Computed values

NH₂ on Ir(111) with 5.8 preadsorbed NH per nm², lateral cell area: 1.03 nm² by optB88-vdW//rev-vdW-DF2 (remark: the same calculation in rev-vdW-DF2 missed its lab check on clean surfaces) => reaction energy of formation from gaseous NH₃ and gaseous H₂ 0.21 eV, change in adsorption energy relative to the clean surface (positive = weaker binding) 0.68 eV